Simulation summary

Q: What does PBEsol give for NdTaSbO (space group P4/nmm)?
A: The density ρ is 9.873 g/cm³, the avg. NN distance rNN is 2.569 Å, the lattice constant a is 4.005 Å, the cell length c is 9.708 Å and the average distance from the Nd site to its 4 nearest neighbors is 2.303 Å.

Q: What does r²SCAN give for Cs2NaAsCl6 (space group #225)?
A: The density ρ is 3.300 g/cm³, the avg. NN distance rNN is 2.770 Å, the lattice constant a is 10.51 Å and the average distance from the As site to its 6 nearest neighbors is 2.501 Å.

Task: estimate the PBEsol result for Zr2PN (space group #123).
Answer: density ρ 6.278 g/cm³, avg. NN distance rNN 2.468 Å, average nearest-neighbor distance around P (CN = 6) 2.468 Å and average nearest-neighbor distance around N (CN = 6) 2.468 Å

Q: What does rVV10 give for TaZrMoS6 (space group P3m1)?
A: The density ρ is 5.098 g/cm³, the avg. NN distance rNN is 2.513 Å, the lattice constant a is 3.391 Å, the cell length c is 18.33 Å and the average distance from the Zr site to its 6 nearest neighbors is 2.554 Å.